Computed values

Calculations on HfCl4 adsorbed on a full inhibitor layer of CF3COOH (bound by CF3COOH + OH* → C2O2F3* + H2O; 3.4 per nm²), less one molecule per cell, on OH-terminated amorphous SiO2 (4.1 OH nm⁻²) (1.45 nm² cell, gas at 10 Pa) with transition-state theory on rev-vdW-DF2//r²SCAN+rVV10 (remark: not checked against measurements; one patch of a glass that a learned potential made; the slab has a lower form; with estimated vibrations) yield a log10 of the equilibrium fractional coverage by the intact molecule, ignoring reactions (250 °C) of -7.7.